DFT results

Crystal & Space group & System & Functional & Formation energy [eV/atom] \\
\hline
Ag0.733Cu0.267AlO2 & R-3m & random alloy & r2SCAN meta-GGA & -2.20 \\
LaSc$_{0.375}$In$_{0.625}$O$_{3}$ & Pnma & substitutionally disordered alloy & r2SCAN meta-GGA & -3.19 \\